GaInNAs [#8], (010) face, 7.4 Å film by HSE12s => computed smallest direct gap 0.558 eV
SnGeO$_3$ [#14] by vdW-DF3-opt2 => mean electron effective mass 0.58 m_e
YB$_2$C [#55], N replacing B (next to 1 B and 2 C), 1 in 16 by HSE06 => substitution energy 1.84 eV
Ni2CuAl4 [R-3m], (10-11) surface, 10.4 Å film by MACE-MPA-0 (machine-learned potential) => surface energy 1.72 J/m2
Au5CuBi4 [I4], (110) surface, 6.1 Å film by HSE06 (remark: doubtful: the k-mesh, or the interpolation on it, may be too coarse) => work function 4.00 eV
D022 VAl3 [I4/mmm], Zn substituting for V, 1 in 9 by r²SCAN => density of states within about 0.4 eV of the Fermi level 0.282 states/eV per atom
Rh2Ni3 [R-3m], (0001) surface, 10.3 Å film by PET-OMat-S (machine-learned potential) => surface energy 2.06 J/m2
RhMgRbCl$_6$ [#149], (11$\bar{2}$0) face, 6.2 Å film by HSE06 => surface energy 0.29 J/m2